DFT results

crystal & method & remark & fraction of Si atoms with coordination number 4 [%] \\
\hline
amorphous indium silicon zinc oxide with In:Si:Zn = 3:1:2 & r2SCAN meta-GGA & a learned potential made the glass; not checked against measurements & 100 \\